Simulation summary

formula	symmetry	system	method	remark	E_f [eV per atom]
TlCu2BiCl6	R-3	-	MS-PBEl	doubtful: it includes the strain energy of another functional's geometry	-0.68
Pd2NiSi4	R-3m	-	hybrid DFT (HSE06)	doubtful: it includes the strain energy of another functional's geometry	-0.36
Re3Fe7Ni2Pd2	P4mm	-	SevenNet-0 (machine-learned potential)	doubtful: it relaxed to a cell whose proportions differ from the given one's by over 8%	-0.05
Li2BeSiTe4	Ama2	-	DFT (PBEsol)	-	-0.33
BaLuCuFeO5	P4mm	-	rSCAN	not the ground state; doubtful: it includes the strain energy of another functional's geometry	-2.42
ZrV5Cr2	I4/mmm	-	DFT (PBEsol)	-	0.16
SrCaTi2O6	P4/mmm	-	MACE-MPA-0 (machine-learned potential)	-	-3.26
Sc2Co3Si	P63/mmc	-	SOGGA	-	-0.67
Sc2FeZn4Ge2	I4/mmm	-	DFT (r2SCAN)	-	-0.36
Ca2Ni6GaC	R-3m	-	MACE-MPA-0 (machine-learned potential)	-	-0.25
HfZrSi2As2	P4mm	-	hybrid DFT (HSE06)	doubtful: it includes the strain energy of another functional's geometry	-0.83
Ta2RuGe2	P4/mbm	-	DFT (r2SCAN)	-	-0.24
NaZnPbSb	F-43m	-	MACE-MPA-0 (machine-learned potential)	-	-0.02
Ni9ZnSb2	I4/mmm	I4/mmm order with 56% unlike pairs	DFT (PBEsol)	-	-0.18
Fe2Mn	C2/m	-	DFT (r2SCAN)	doubtful: it includes the strain energy of another functional's geometry	0.31
ScHf2Cr9	R-3m	-	DFT (r2SCAN)	-	0.28